hydroxylated monoclinic HfO2(001), with 7.6 bridging OH per nm², after adsorbing 1.9 HCl per nm², 1.05 nm² cell by r2SCAN+rVV10 → shift of the vacuum level from the unmodified surface (against the potential deep in the slab) 0.46 eV